When diffusion of the Al vacancy along the coincidence interface of Al-terminated θ-CuAl2(001) with Ti(0001) (CSL-type match of 3:15 surface cells, in-plane rotation 15°, Ti strain 0.1% and -3.6%) is calculated with RPBE (remark: the same calculation in r2SCAN missed its lab check; an idealized interface; metastable, as the host can rebuild around the defect; not relaxed in its magnetic state; the interface was relaxed in a higher electronic state), the migration barrier (along [010]) is 0.96 eV, the migration barrier (along [-100]) is 0.96 eV, the migration barrier in the easiest direction minus the bulk's is 0.45 eV and the migration barrier in the easiest direction minus the bulk's, plus the segregation energy is -0.07 eV.